Within r2SCAN on r2SCAN+rVV10 geometries, one Ar atom in Si2N2O (amorphous) (guest in the most stable position of one cell, its centre 2.67 Å from the nearest atom of the empty glass, nearest guest–host pair Ar–O at 2.79 Å) (remark: not checked against measurements; a learned potential made the glass) is found to have a dissolution energy (referenced to the free gas, negative if favorable) of 0.41 eV.
Within r2SCAN on r2SCAN+rVV10 geometries, one H2 molecule in amorphous MgSiO3 (at one cell's lowest site, centred 2.13 Å from the nearest atom of the undisturbed glass, closest contact H to Mg 2.09 Å) (remark: not checked against measurements; a learned potential made the glass) is found to have a dissolution energy (referenced to the free gas, negative if favorable) of 0.02 eV.
an interstitial metal atom, K, in organosilicate low-k dielectric (SiCOH) with [CH3]/[Si] = 2/3 (defect charge +1, E_F at mid-gap, mean over cells (lowest-energy site in each)) was studied in PBEsol on r2SCAN geometries (remark: not checked against measurements; the glass is a bond-switching model), where its solution energy with respect to elemental bulk K equals -1.78 eV and its insertion energy relative to an isolated K atom equals -2.71 eV.
interstitial Mo in amorphous Zr41Si11N48 (largest-void insertion with ionic relaxation, mean of the per-site values) was studied in r2SCAN (remark: not checked against measurements; a learned potential made the glass; the glass settled further at some sites), where its solution energy with respect to elemental bulk Mo equals 1.30 eV.
Within PBE0-D3(BJ) on r2SCAN+rVV10 geometries, one He atom in amorphous sp²-bonded BN (at one cell's lowest site, centred 3 Å from the nearest atom of the undisturbed glass, closest contact He to B 3.00 Å) (remark: not checked against measurements; the glass is a bond-switching model) is found to have a dissolution energy (referenced to the free gas, negative if favorable) of -0.05 eV.
Br at a vacancy trap on the Si sublattice of orthorhombic titanium disilicide (space group Fddd) (Br coordinated by 5 Ti and 9 Si, vacancy formation energy included, Br from HBr releasing H2, removed Si referenced to elemental Si) was studied in PBEsol on rescaled r2SCAN geometries (remark: not checked against measurements), where its E_sol (no ZPE) equals 2.03 eV and its solution energy including r2SCAN zero-point energy equals 2.03 eV.
Within r2SCAN, interstitial Rb in amorphous InGaZnO4 (defect charge +1, E_F at mid-gap, mean over cells (lowest-energy site in each)) (remark: not checked against measurements; a learned potential made the glass) is found to have a solution energy with respect to elemental bulk Rb of -2.20 eV and an insertion energy relative to an isolated Rb atom of -2.94 eV.
One NO molecule in hydrogenated a-SiCN containing 39 atom % H (Si36N22C28H54 supercell) (guest in the most stable position of one cell, its centre 2.31 Å from the nearest atom of the empty glass, nearest guest–host pair N–H at 2.27 Å) was studied in r2SCAN on r2SCAN+rVV10 geometries (remark: not checked against measurements; the glass is a bond-switching model; the search can miss sites where the gas takes an electron or reacts), where its dissolution energy (referenced to the free gas, negative if favorable) equals -0.05 eV.